Calculations on yttrium oxyiodide (YOI) in #129 with PBE0@PBE yield a theoretical lowest direct bandgap of 5.487 eV.